Computed values

| Crystal | Space group | System | Functional | Remark | Calculated bandgap [eV] |
|---|---|---|---|---|---|
| Mg4Cd6SeS3Te6 | C2 | - | HSE06 | - | 2.04 |
| Pt5Al | P-62m | (10-10)-oriented surface, 8.3 Å thick film | r²SCAN+SOC | - | 0.00 |
| GdVO4 | I41/amd | (100) surface, 7.2 Å film | HSE06 | - | 4.61 |
| RbO4Br | Pnma | (100)-oriented surface, 14.1 Å thick film | SCAN | - | 4.08 |
| BaI4 | P-1 | - | HSE06 | - | 2.32 |
| VCuAl | P4/nmm | - | PBEsol | - | 0.00 |
| Au2Ag | Pnma | (100)-oriented surface, 11.6 Å thick film | WC | - | 0.00 |
| TaPd6Cu5 | - | (010) film, about 12 Å thick ({110} on the underlying tetragonal axes), with Ag for the outermost Cu | HSE06 | - | 0.00 |
| PdAu2In | I-4m2 | - | HSE06 | - | 0.00 |
| Pd4AuCu | - | slab model of the (110) surface, thickness ~12 Å, Cd replacing the outermost Au atoms | HSE06 | - | 0.00 |
| BAl4PSb2As2 | Pm | - | HSE06 | - | 0.47 |
| PtAu4Ag | Cmc21 | (010)-oriented surface, 22.1 Å thick film | PBEsol | - | 0.00 |
| CuNi2GeO6 | R3 | - | HSE06 | doubtful | 0.00 |
| Ca5Au4Ge | P4/mmm | (110)-oriented surface, 5.0 Å thick film | r2SCAN | - | 0.00 |
| BaAl2Sn2 | I4/mmm | (100)-oriented surface, 7.0 Å thick film | r2SCAN | - | 0.00 |
| Zr3CAs | Cmcm | - | r2SCAN | - | 0.00 |
| NiSi | - | slab model of the (001) surface, thickness ~8 Å, Ti replacing the outermost Ni atoms | MGGAC | - | 0.00 |
| Ga3Al2P4Sb | R3m | - | r2SCAN | - | 0.37 |
| La2AgCu | P4/mmm | (110) surface, 7.9 Å film | PBEsol | - | 0.00 |
| RaAgPoF | P4/nmm | - | HSE06 | - | 1.30 |
| Sc3ZnN | Cmcm | (110) surface, 6.3 Å film | HISS | - | 0.00 |
| Pd2AuZn | - | (110) film, about 9 Å thick | HSE03 | - | 0.00 |
| Mg2La3Ag | P4/mmm | (101) surface, 11.0 Å film | r2SCAN | - | 0.00 |
| CeAgSi2 | Cmcm | - | HSE06 | - | 0.00 |